First-principles data

Calculations on Hf2ZrZnP (Cmc2_1) with GAM (remark: doubtful: it relaxed to a cell whose proportions differ from the given one's by over 8%) yield a DOS near EF (about ±0.4 eV) of 0.672 states/eV per atom and a Zr3ZnP–Hf3ZnP mixing energy (Cmcm endmembers as reference) of 4.393 meV atom⁻¹.
With HSE06, we obtain for neutral Al(Fe) in CaFe2Al3 (Cmcm) (supercell of 24 atoms) a DOS near EF (about ±0.4 eV) of 0.283 states/eV per atom, a spin polarization P close to the Fermi level of -5.20 %, a total magnetic moment per cell of 16.69 μB and a maximum local spin moment of 2.746 μB.
With rMS-RPBEl, we obtain for neutral Pd(Pt) in PtPdSi (Pnma) (supercell of 24 atoms) a DOS near EF (about ±0.4 eV) of 0.183 states/eV per atom.
With HSE06, we obtain for Sn(Ga) (4-fold site) in Y2AgCu4Ga3 (C222) (on 1 of 9 sublattice sites) a DOS near EF (about ±0.4 eV) of 0.429 states/eV per atom.
With HSE12s, we obtain for P(Te) (site 1 of 2) in Hf5S2Se6Te2 (P3m1) (on 1 of 6 sublattice sites) a DOS near EF (about ±0.4 eV) of 0.082 states/eV per atom.
With r2SCAN, we obtain for Hf10MoGe5 (Pm) (intermediate pair) a DOS near EF (about ±0.4 eV) of 0.614 states/eV per atom.
With r2SCAN, we obtain for Cd substituting for Sn in YZnSn (P63/mmc) (1 in 12) a DOS near EF (about ±0.4 eV) of 0.197 states/eV per atom.
Calculations on neutral V(As) in GaAl3N3As (P3m1) (supercell of 32 atoms) with LDA yield a DOS near EF (about ±0.4 eV) of 0.139 states/eV per atom.